Calculated properties

At the r2SCAN level, ScMg$_{2}$Pt$_{3}$ in No. 123 shows a states at the Fermi level of 0.29 per eV per atom. At the r2SCAN level, PrNiZn in No. 189 shows a states at the Fermi level of 0.66 per eV per atom.